DFT results

When the reaction [C5H14NSi]* + HfCl4 → Cl* + [C5H14NSi]HfCl3* at a full inhibitor layer of (dimethylamino)trimethylsilane (bound by SiMe3(NMe2) → SiC5H14N* + ½ H2; 1.9 per nm²) on bare Cu(110) (1.08 nm² cell, gas at 10 Pa) is calculated with transition-state theory on optB88-vdW//r2SCAN+rVV10 (remark: not checked against measurements; from a constrained structure, not a true saddle; the top may be a constrained point on the way into the layer; with estimated vibrations), the Arrhenius activation energy for reaction from the adsorbed state (250 °C) is 0.42 eV, the log10 of the first-order rate constant for reaction of the adsorbed species, in s⁻¹, at 250 °C is 9.1, the common logarithm of the rate coefficient for the reverse process (per second) at 250 °C is 7.5 and the log10 of the site-normalised forward rate (s⁻¹) at 250 °C, reverse step neglected is 4.0.

When the reaction O-H* + Ru(C6H6)(chd) → O-Ru(chd)(C6H6·H)* (Ru(C6H6)(chd) = (benzene)(1,3-cyclohexadiene)ruthenium) on TiN(111), with a full layer of O in the places of the next N, and H on one O in three (0.93 nm² cell, gas at 10 Pa) is calculated with transition-state theory on optB88-vdW//r2SCAN+rVV10 (remark: r2SCAN+rVV10 missed its lab check on sticking probabilities; the product can fall back, so it assumes a further step that takes 1 s; with estimated vibrations), the log10 of the net turnover frequency in s⁻¹ at 150 °C, neglecting competing reactions is -21.5, the log10 of the net turnover frequency in s⁻¹ at 250 °C, neglecting competing reactions is -20.2, the log10 of the net turnover frequency in s⁻¹ at 350 °C, neglecting competing reactions is -19.3 and the log10 of the net turnover frequency in s⁻¹ at 450 °C, neglecting competing reactions is -18.6.

When HfCl4 adsorbed on a full inhibitor layer of 1-hexene (bound by BuCHCH2 → C6H11* + ½ H2; 4.4 per nm²), less one molecule per cell, on bare Ru(0001) (1.57 nm² cell) is calculated with transition-state theory on r2SCAN+rVV10 (remark: not checked against measurements; it binds more strongly between the inhibitors; rates may be too high at low temperature; with estimated vibrations), the Arrhenius activation energy of molecular desorption at 250 °C is 0.62 eV, the log₁₀ of the Arrhenius prefactor for desorption of the intact molecule, in s⁻¹, at 250 °C is 16.5, the log10 of the molecular desorption rate constant in s⁻¹ at 150 °C is 9.0, the log10 of the molecular desorption rate constant in s⁻¹ at 250 °C is 10.5 and the log10 of the molecular desorption rate constant in s⁻¹ at 350 °C is 11.4.

When tricarbonyl(trimethylenemethane)ruthenium adsorbed on a full inhibitor layer of butylphosphonic acid (bound by BuPO3H2 → PC4H10O3* + H*; 2.8 per nm²), less one molecule per cell, on (0001) surface of wurtzite CoO bearing 5.7 bridging OH groups per square nanometre, representing cobalt native oxide (lateral cell area: 1.40 nm²) is calculated with transition-state theory on rev-vdW-DF2//r2SCAN+rVV10 (remark: not checked against measurements; this method nearly closes the oxide's gap; with estimated vibrations), the Arrhenius activation energy of molecular desorption at 250 °C is 0.72 eV, the log10 of the molecular desorption rate constant in s⁻¹ at 150 °C is 8.9, the log10 of the molecular desorption rate constant in s⁻¹ at 250 °C is 10.6 and the log10 of the molecular desorption rate constant in s⁻¹ at 350 °C is 11.7.

We ran transition-state theory on ωB97M-V//r2SCAN+rVV10 on the reaction Ru(tmm)(CO)3 → Ru(tmm)(CO)2* + CO (Ru(tmm)(CO)3 = tricarbonyl(trimethylenemethane)ruthenium) on (101)-oriented α-cristobalite SiO₂ capped with 4.9 OCH₃ per nm² of surface (A = 1.63 nm², P = 10 Pa) (remark: r2SCAN+rVV10 missed its lab check on sticking probabilities) and found that its Arrhenius activation energy for reaction from the adsorbed state (250 °C) is 1.65 eV, its log10 of the first-order rate constant for reaction of the adsorbed species, in s⁻¹, at 250 °C is -3.0, its common logarithm of the rate coefficient for the reverse process (per second) at 250 °C is 7.4 and its lg of the reactive collision probability at the surface at 250 °C is -15.6.

We ran transition-state theory on optB88-vdW//r2SCAN+rVV10 on the reaction SiH3(NSi2H6) → SiH2(NSi2H6)* + H* at a full inhibitor layer of aniline (bound by aniline → C6H6N* + ½ H2; 2.7 per nm²), less one molecule per cell, on clean tungsten (110) surface (A = 1.48 nm², P = 10 Pa) (remark: not checked against measurements; from a constrained structure, not a true saddle; with estimated vibrations) and found that its log10 of the net turnover frequency in s⁻¹ at 150 °C, neglecting competing reactions is 4.4, its log10 of the net turnover frequency in s⁻¹ at 250 °C, neglecting competing reactions is 4.3 and its log10 of the net turnover frequency in s⁻¹ at 350 °C, neglecting competing reactions is 4.3.

When the reaction O-H* + Hf(NO3)4 → O-Hf(NO3)3* + HNO3 at a full inhibitor layer of bis(dimethylamino)dimethylsilane (bound by SiMe2(NMe2)2 + H* → SiC4H12N* + C2H7N; 1.7 per nm²) on a-HfO₂ (6.7 OH/nm²) (lateral cell area: 1.19 nm²) is calculated with r2SCAN+rVV10 (remark: an unconfirmed saddle; one patch of a glass that a learned potential made), the smaller reactive H-O separation at the transition state is 0.99 Å, the larger reactive H-O separation at the transition state is 2.33 Å, the d(Hf–O)_TS, shortest of 3 reacting pairs is 2.12 Å and the transition-state Hf···O separation, maximum of 3 reacting pairs is 3.69 Å.

We ran transition-state theory on rev-vdW-DF2//r2SCAN+rVV10 on HfCl4 adsorbed on β-Si3N4(0001) with 6.0 Cl and 6.0 NH per nm² (1.50 nm² cell, gas at 10 Pa) (remark: not checked against measurements) and found that its log10 θ_eq of the intact molecule at 250 °C, neglecting reactions is -10.3.

When the reaction O-H* + MoO2Cl2 → O-MoO2Cl* + HCl at a full inhibitor layer of bis(dimethylamino)dimethylsilane (bound by SiMe2(NMe2)2 + H* → SiC4H12N* + C2H7N; 2.0 per nm²), less one molecule per cell, on a-MoO₃ with 4.1 OH/nm² (Mo native oxide model) (A = 1.46 nm², P = 10 Pa) is calculated with transition-state theory on rev-vdW-DF2//r2SCAN+rVV10 (remark: not checked against measurements; one patch of a glass that a learned potential made; with estimated vibrations), the log10 of the net turnover frequency in s⁻¹ at 250 °C, neglecting competing reactions is 1.7, the log10 of the net turnover frequency in s⁻¹ at 400 °C, neglecting competing reactions is 1.2 and the log10 of the net turnover frequency in s⁻¹ at 550 °C, neglecting competing reactions is 0.9.

When the reaction Mo(PhEt)2 → C16H19Mo* + H* (by C-H scission; Mo(PhEt)2 = bis(ethylbenzene)molybdenum) on clean C54-TiSi₂(001) (lateral cell area: 1.57 nm²) is calculated with RPBE//r2SCAN+rVV10 (remark: r2SCAN+rVV10 missed its lab check on barriers; a higher saddle may lie on the way; a structure isn't fully relaxed; crowded by its periodic images; the slab has a lower form), the TS energy relative to separated reactants is -0.32 eV.

When the reaction MoO2(acac)2 → C10H13MoO6* + H* (by C-H scission, with the H going to the surface's N; MoO2(acac)2 = bis(acetylacetonato)dioxomolybdenum) on bare TaN(100) (cubic, distorted) (lateral cell area: 1.54 nm²) is calculated with r2SCAN+rVV10 (remark: this method missed its lab check on barriers; a structure isn't fully relaxed; crowded by its periodic images; other bonds change too; the ideal slab's distortion is peculiar to this cell), the TS energy relative to separated reactants is -7.33 eV.